SrVSn2Si2 (space group Amm2) was studied in GGA-PBEsol, where its formation enthalpy equals 0.16 eV/atom.

Within PBE+U, Mn₃P₂O₁₀ (space group P2₁/c, monoclinic) is found to have a formation enthalpy of -2.27 eV/atom.